DFT results

ScRu on a BeTe(001) substrate; r2SCAN with HSE06 band edges (remark: this method failed its lab check); electron barrier height 1.76 eV; hole barrier height 0.65 eV
P63/mmc Be(10-10) on R-3c ScBO3(10-14); r2SCAN+rVV10 with HSE06 band edges (remark: this method failed a lab check: a barrier's change between two metals on one substrate); electron barrier height 1.42 eV; hole barrier height 4.89 eV